| Crystal | Case | Functional | Si–O distance (4th nearest O among the neighbors of Si and of its original site) [angstrom] | Radial force constant for the 4th shortest Si–O contact (counting O atoms neighbouring Si or its unrelaxed site) [eV/Å²] | Si–O distance (5th nearest O among the neighbors of Si and of its original site) [angstrom] | Radial force constant for the 5th shortest Si–O contact (counting O atoms neighbouring Si or its unrelaxed site) [eV/Å²] | Si–O distance (6th nearest O among the neighbors of Si and of its original site) [angstrom] | Radial force constant for the 6th shortest Si–O contact (counting O atoms neighbouring Si or its unrelaxed site) [eV/Å²] |
|---|---|---|---|---|---|---|---|---|
| baddeleyite (zirconium oxide) | Si_Zr center, neutral, Si relaxed off-center | r²SCAN | 1.72 | 11.2 | 2.76 | -2.4 | 2.88 | -2.2 |